When an Al atom (bonded to 3 Cl, and to O of the surface) of intact adsorbed AlCl3 on bare monoclinic HfO2(-111) (coverage 0.76 per nm²) is calculated with r2SCAN+rVV10, the length of the shortest aluminum–chlorine bond is 2.09 Å, the largest bond length d(Al–Cl) is 2.21 Å, the distance from adsorbate Al to the bonded surface O atom is 1.74 Å and the z − z(top heavy atom of the adsorbate-free surface) is 1.6 Å.

We ran r2SCAN+rVV10 on an Al atom (bonded to 3 Cl, and to O of the surface) of intact adsorbed AlCl3 on OH/NH-terminated β-Si3N4(0001) with 6.0 OH nm⁻² and 6.0 NH nm⁻² (surface concentration Γ = 0.67 nm⁻²) (remark: the surface is metastable, as it has a lower form; a bond of the surface opens) and found that its length of the shortest aluminum–chlorine bond is 2.11 Å, its largest bond length d(Al–Cl) is 2.18 Å, its distance from adsorbate Al to the bonded surface O atom is 1.75 Å and its z − z(top heavy atom of the adsorbate-free surface) is 1.7 Å.